First-principles data

AlSrSiH (P3m1), (112̄0) surface, 16.8 Å film
functional: DFT-HSE06
surface formation energy: 0.97 J/m²

ordered Ba₀.₂₅Ca₀.₇₅Al₂ (R3m), neutral Al vacancy (site 3 of 4), 48-atom cell, from the pure elements
functional: optB88-vdW
remark: doubtful: it includes the strain energy of another functional's geometry
formation energy E_f: 1.24 eV

ZrY₂P₃ (I4/mmm), (100) surface, 3.9 Å film
functional: DFT-PBEsol
vacuum work function: 3.38 eV

AlNiIrY₂ (Imm2), (100) surface, 4.1 Å film
functional: vdW-DF2
remark: doubtful: it includes the strain energy of another functional's geometry
surface formation energy: 1.05 J/m²

KLaIn2Cl6 (R3), neutral Cl vacancy (site 2 of 2), 30-atom cell
functional: DFT-r2SCAN
calculated maximum bandgap in the neighbourhood of the Fermi energy: 2.068 eV
calculated E_gap (HOMO-LUMO): 0.824 eV

Sn₄MoS₁₀ (C2/m), ultrathin sheet, 1 layer
functional: SevenNet-0 (machine-learned potential)
remark: doubtful: it includes the strain energy of another functional's geometry
ΔH_f: -0.45 eV/atom

AgCoTi₄ (P4/mmm), neutral Ag-on-Co antisite, 24-atom cell, from the pure elements
functional: DFT-r2SCAN
formation energy E_f: 1.48 eV

MoSc₂CaO₆ (R3)
functional: DFT-PBEsol
highest spin magnetic moment among all atomic sites: 1.153 Bohr magnetons

ordered MgAl₀.₅In₁.₅Te₄ (C2)
functional: DFT-r2SCAN
effective mass of electrons: 0.18 m_0

SrS₃ (strontium trisulfide) (P4̄2₁m), (100) surface, 16.6 Å film
functional: mBEEF
remark: doubtful: it includes the strain energy of another functional's geometry
surface formation energy: 0.32 J/m²

Cd₂RaP₂ (P3̄m1), (112̄0) surface, 11.0 Å film
functional: DFT-HSE06
CBM depth below vacuum: 2.99 eV

BaTlSb (P63mc), (10-10) surface, 12.6 Å film
functional: DFT-PBEsol
surface formation energy: 0.69 J/m²

ZrVCN (R3̄m), neutral C vacancy, 32-atom cell, from the pure elements
functional: r2SCAN+SOC
formation energy E_f: 0.70 eV

Ga7As5Sb2 (P1), neutral Sb vacancy (site 2 of 2), 28-atom cell
functional: DFT-r2SCAN
mean outward NN displacement Δr around the defect: -0.320 Å
largest displacement of a host atom: 0.853 Å

ZnScAlSnN4 (Pm)
functional: DFT-PBEsol
isotropic aggregate V_P: 6.865 km/s
polycrystalline transverse sound velocity: 3.490 km/s
θ_D from the mean sound velocity: 497.5 K

CuAuPt₂ (P6₃/mmc), (112̄0) surface, 4.1 Å film
functional: EAM (force field)
surface formation energy: 2.12 J/m²